| Crystal | Symmetry | System | Theory | Remark | Result |
|---|---|---|---|---|---|
| fluorinated β-Ga2O3(010), with 11.6 F per nm² | - | reaction GaI* + F* + SiI4(g) → GaI2* + SiFI3(g) at a top Ga atom (originally bonded to 3 F and 2 O), 1.37 nm² cell | HSE06-D3(BJ)//r²SCAN+rVV10 | not checked against measurements; a state may be metastable; the surface is metastable, as it has a lower form | energy of reaction for ligand uptake -0.31 eV |
| gaseous HfCp(OMe)2 | - | name: (cyclopentadienyl)dimethoxohafnium | ωB97M-V without VV10//ωB97X-D3(BJ) | - | permanent dipole moment (PDM) 0.23 D |
| clean tungsten (110) surface | - | H2 adsorbed on a full inhibitor layer of acetylacetone (enol) (bound by Hacac → C5H7O2* + ½ H2; 2.7 per nm²), in-plane cell area 1.48 nm² | rev-vdW-DF2//r²SCAN+rVV10 | r2SCAN+rVV10 missed its lab check on layers' densities and losses | molecular adsorption energy, E(surface + molecule) − E(surface) − E(molecule) -0.05 eV |
| gas-phase dissociative ionization e⁻ + La(iPr-fmd) → La⁺ + iPr-fmd + 2 e⁻ | - | iPr-fmd: N,N'-diisopropylformamidinato | r²SCAN-D4//ωB97X-D3(BJ) | not checked against measurements; a ground state's spin is unsure; an atom's spin-orbit lowering may be too small | thermochemical onset at 0 K 9.46 eV |
| hexagonal Zr5Sn3 | P6_3/mcm | crystal structure from r2SCAN | HSE06 + Boltzmann transport with a constant mean free path | not checked against measurements | three-axis-averaged transverse orbital Δρ/ρ(0) at Bℓ = 100 T nm (ℓ the mean free path) 1.7 %; three-axis-averaged transverse orbital Δρ/ρ(0) at Bℓ = 1000 T nm (ℓ the mean free path) 42 %; three-axis-averaged longitudinal orbital magnetoresistance at Bλ = 100 T·nm 0.67 %; three-axis-averaged longitudinal orbital magnetoresistance at Bλ = 1000 T·nm 14 % |
| the gas-phase dissociation GeMe3(SiH3) → GeMe2(SiH3) + CH3 | - | - | PBE0-D3(BJ)//ωB97X-D3(BJ) | not checked against measurements | bond dissociation energy at 0 K 3.20 eV |
| reaction MoF* → Mo* + F* on Mo/Si-terminated tetragonal MoSi2(110) | - | - | rev-vdW-DF2 | - | Mo-F bond length in the transition state (breaking bond) 2.12 Å; ν_imag of the transition state (magnitude, slab frozen) 117 cm^-1; net atomic Bader charges summed over the adsorbate in the transition state -0.54 e; ZPE correction to Ea,fwd -0.02 eV |
| P6_3mc ZnO with a substitutional In_Zn concentration of 5.9×10²⁰ cm⁻³ (1.39% of Zn sites) | - | regularly spaced neutral dopants, constrained to the pristine r2SCAN cell, no SO coupling | r²SCAN | not checked against measurements | no. of mobile electrons per dopant atom 1 |
| a-HfO2 with a surface OH coverage of 6.7 per nm² | - | reaction O-H* + HfCpCl3 → O-HfCl3* + CpH (HfCpCl3 = trichloro(cyclopentadienyl)hafnium) at a full inhibitor layer of (dimethylamino)trimethylsilane (bound by SiMe3(NMe2) + H* → SiC3H9* + C2H7N; 2.5 per nm²), less one molecule per cell,, in-plane cell area 1.19 nm² | rev-vdW-DF2//r²SCAN+rVV10 | not checked against measurements; one patch of a glass that a learned potential made | energy of the transition state with respect to the separated reactants 0.06 eV; energy barrier with respect to the adsorbed state 1.01 eV; shift of the transition-state energy by the inhibitor, inhibited less uninhibited surface, each at its best site 0.97 eV; ΔE_rxn (separated reactants → adsorbed products) -0.34 eV; net reaction energy with reactants and products at infinite separation -0.38 eV |
| an isolated pair of neutral Tc and Rh atoms | - | lowest electronic state found, spin-unrestricted | scalar-relativistic CCSD(T) | unlike r2SCAN's | number of spin-up minus spin-down electrons with the atoms 1.8 Å apart 0.00 |
| the gas-phase reaction MoCl4(NH2) → MoCl3(NH2) + Cl | - | - | ωB97M(2)//PBE0-D3(BJ) | - | BDE_298 249.9 kJ/mol |
| wet-etch step in which HBr in water breaks the Ga-N bond of the GaN cluster model Ga(OH)2(H2O)-NHGa(OH)2(H2O) | - | 3 additional explicit water molecules, 1 M preassociated etchant, incoming ligand binds to the metal first | PBE0-D3(BJ)/SMD//B3LYP-D4 | this method missed its lab check; the change with temperature is unreliable; the metal has fewer neighbors than in many solids, so may react far more easily than its film; the metal may hold too few waters; ωB97M-V's barriers on metals are below measured ones; forms with a further bridge, which can be much lower, were left out | log10 of the pseudo-first-order Eyring rate constant per bond in s⁻¹ at 80 °C and 1 mol/L preassociated etchant 3.4 |
| a-SiO2 with a surface OH coverage of 4.1 per nm² | - | reaction O-H* + CoCp2 → O-Co(C5H5)* + CpH (CoCp2 = bis(cyclopentadienyl)cobalt) at a full inhibitor layer of bis(dimethylamino)dimethylsilane (bound by SiMe2(NMe2)2 + H* → SiC4H12N* + C2H7N; 2.1 per nm²), less one molecule per cell,, in-plane cell area 1.45 nm² | rev-vdW-DF2//r²SCAN+rVV10 | not checked against measurements; from a constrained structure, not a true saddle; one patch of a glass that a learned potential made; the reference layer relaxed to a lower form; the slab has a lower form | energy of the transition state with respect to the separated reactants 0.75 eV; energy barrier with respect to the adsorbed state 1.37 eV; shift of the transition-state energy by the inhibitor, inhibited less uninhibited surface, each at its best site 0.80 eV |
| Hf(OEt)4 adsorbed on 4H-SiC(0001), with one OH on each top Si atom | - | coverage 0.56 per nm², intact | r²SCAN+rVV10 | not checked against measurements; an idealized termination; counts from the monomer, though the vapour can be largely dimers; at best metastable, as a reacted form is lower in r2SCAN+rVV10 | Ead (negative values indicate attraction to the surface) -1.39 eV |
| gas-phase reaction W(NH2)6 → W(NH2)5 + NH2 | - | - | a collision-limit estimate on ωB97M(2)//PBE0-D3(BJ) | not checked against measurements | upper bound on log10(k∞/s⁻¹) at 200 °C -4.9; upper bound on log10(k∞/s⁻¹) at 300 °C -0.5; upper bound on log10(k∞/s⁻¹) at 400 °C 2.6 |
| free-standing (010) slab of antipolar orthorhombic (Pbca) ZrO2 with 6 cation layers | - | indices for (a, b, c) = (10.1, 5.3, 5.1) Å, substitutional NH on O sites, 2 per 51 Å² on each side | one-shot HSE06 on r²SCAN+rVV10 orbitals and geometries | not checked against measurements | γ_surf (mean of both faces, relative to the crystal and free NH3 and H2O at 0 K) 2.20 J m-2; formation energy relative to bulk monoclinic P21/c and gas-phase NH3 and H2O at 0 K 640.3 meV per cation; E_rel of the parent crystal (reference: bulk monoclinic P21/c) 54.5 meV per cation; ΔE_rxn of the bare slab with NH3, evolving H2O, per O exchanged for NH (negative if exothermic) 1.046 eV |